## Pt17Ge9 [Cm]
r2SCAN meta-GGA results
E_f: -0.37 eV/atom

## GaZnPS [R3m]
r2SCAN+rVV10 results
magnetization M: 0.00 μ_B/atom

## GaPbF5 [P212121]
r2SCAN meta-GGA results
bulk modulus B_0: 45 GPa

## Ga2GeS [I-42d]
r2SCAN meta-GGA results
theoretical direct band gap: 1.16 eV

## ZnAl2TiN4 [Pc], Ni on Ti's site
r2SCAN, against HSE06's band edges results
donor transition level below the conduction band minimum: 3.54 eV
acceptor CTL w.r.t. VBM: 1.22 eV
depth of the deepest nickel defect level: 1.36 eV

## W2TaTi3C6 [P63mc]
r2SCAN meta-GGA results
volumetric mass density: 10.24 g cm⁻³
energy above the lowest-energy combination of other phases: 22 meV per atom
cohesive energy: 7.66 eV/atom
DOS at E_F: 0.23 per eV per atom

## ReSi2 [I4/mmm]
r2SCAN meta-GGA results
modulus of rigidity: 134 GPa
elastic modulus (E): 340 GPa

## Ba7Ca8NiO32 [P1], NM calculation
PBE0 results
volumetric mass density: 4.32 g cm⁻³

## Au2CoZr6 [P-62m]
r2SCAN meta-GGA results
magnetization M: 0.00 μ_B/atom

## ScNiB3 [P-6m2]
r2SCAN meta-GGA results
theoretical band gap: 0.00 eV

## TiTa15Pt16Ga16 [I-43m]
DFT (PBEsol) results
theoretical band gap: 0.00 eV

## Ta2MgSrBa2O9 [P3m1]
r2SCAN meta-GGA results
atomic volume: 13.4 Å^3/atom

## Zr30In5CBi18 (0001) surface [P-31m]
DFT (PBEsol) results
surface energy σ: 1.16 J/m^2

## Zn6Ba5Li5K5Rb2GeF36 [Cm]
r2SCAN meta-GGA results
bulk modulus B_0: 63 GPa

## CaY6ThC10 [Pm]
DFT (PBEsol) results
E_f: -0.30 eV/atom

## Cr4AlAgTe8 [F-43m]
DFT (PBEsol) results
bulk modulus B_0: 60 GPa